First-principles data

GLLB-SC run on BeHgS2 (space group P-4m2) finished: directionally averaged hole effective mass (harmonic mean) = 0.390 m₀